Calculated properties

Calculations on an O atom (bonded to 2 In and 2 Ga; 2.80 Å from the defect) at an O vacancy holding one H (charge -1; as H on metal; the missing O was bonded to 2 Ga and 1 Zn; nearest metals In at 2.0 Å, In at 2.1 Å, In at 2.4 Å, Ga at 2.8 Å and Ga at 3.5 Å) in non-crystalline InGaZnO4 with r2SCAN meta-GGA (remark: such values missed their lab check; a learned potential made the glass; it may ionize in a larger cell; metals trap two of the electrons, and in HSE06 such forms are almost never as stable as charge +1) yield a nuclear quadrupole coupling constant C_Q of ¹⁷O of -2.08 MHz and an asymmetry parameter of the nuclear quadrupole interaction of 0.53.